Simulation summary

1. Al2SSe2 (Cc): r2SCAN+D3(BJ) E_f -1.09 eV atom⁻¹
2. Sb3AsO4F4 (P1): HSE06+D3(BJ) E_f -1.72 eV atom⁻¹
3. IrNaS2 (P-3m1): RPA@r2SCAN E_f -0.89 eV atom⁻¹
4. AlGa2B2P5 (Cm): SOGGA11 E_f -0.33 eV atom⁻¹
5. InAuScLi (F-43m): AM05 E_f -0.63 eV atom⁻¹
6. Sc2Ag3 (I4/mmm): MS2 (remark: doubtful: it includes the strain energy of another functional's geometry) E_f -0.30 eV atom⁻¹
7. ordered In0.25Ga0.75P0.25As0.75 (Amm2): PET-MAD-S 1.6 (machine-learned potential) E_f -0.40 eV atom⁻¹
8. ordered In0.125Ga0.5Al0.375N (R3m): PET-OMat-S (machine-learned potential) E_f -0.75 eV atom⁻¹
9. HfSnSi2O8 (C2/m): DFT (PBEsol) E_f -2.61 eV atom⁻¹
10. SnPb3Te4 (C2/m): r2SCAN meta-GGA E_f -0.45 eV atom⁻¹
11. TiW3C2Si2 (P3m1): HSE06 hybrid DFT (remark: doubtful: it includes the strain energy of another functional's geometry) E_f -0.20 eV atom⁻¹
12. Cu2SiS2Te (Imm2): DFT-LDA E_f -0.39 eV atom⁻¹
13. Ge4SF6 (R3): DFT-LDA E_f -1.81 eV atom⁻¹
14. Al2PdFe (P4/mmm): DFT (PBEsol) E_f -0.67 eV atom⁻¹
15. Zr6CSb (R-3): MACE-MPA-0 (machine-learned potential) E_f -0.41 eV atom⁻¹
16. Cs2SrZnBr6 (Fm-3m): MS0 E_f -1.79 eV atom⁻¹
17. caesium lithium sulphate (F-43m): DFT (PBEsol) E_f -2.00 eV atom⁻¹
18. Zr4C3O (Pm-3m): MACE-MPA-0 (machine-learned potential) E_f -1.34 eV atom⁻¹
19. ordered Nb0.75Ta0.25 (Fm-3m): PET-MAD-S 1.6 (machine-learned potential) E_f 0.00 eV atom⁻¹
20. HgMg5O6 (C2/m): PBEsol+D3(BJ) E_f -2.41 eV atom⁻¹
21. IrCo2V3 (C2/m): OFR2 E_f -0.28 eV atom⁻¹
22. SnPt5Sb (P4/mmm): DFT (PBEsol) E_f -0.31 eV atom⁻¹
23. Al5Ir (I4/mcm): TM E_f -0.39 eV atom⁻¹
24. IrCo3Sc2 (R-3m): MACE-MPA-0 (machine-learned potential) E_f -0.50 eV atom⁻¹
25. AgAlS2 (P3m1): DFT-LDA E_f -0.81 eV atom⁻¹
26. Au3Mo2Mg (P4/mmm): r2SCAN meta-GGA E_f 0.06 eV atom⁻¹
27. SrCrGe (P4/nmm): DFT (PBEsol) (remark: not the ground state) E_f -0.14 eV atom⁻¹
28. MgCd4Se5 (R3m): PET-OMAD-S (machine-learned potential) E_f -0.69 eV atom⁻¹
29. VWS2Te2 (P3m1): HSE06 hybrid DFT (remark: doubtful: it includes the strain energy of another functional's geometry) E_f -0.57 eV atom⁻¹
30. V3TaC4 (Pm-3m): DFT-LDA E_f -0.51 eV atom⁻¹
31. MnTiBa2O6 (Fm-3m): r2SCAN meta-GGA (remark: not the ground state) E_f -2.96 eV atom⁻¹
32. CuHf2Ge (P4/mmm): HSE06 hybrid DFT E_f -0.31 eV atom⁻¹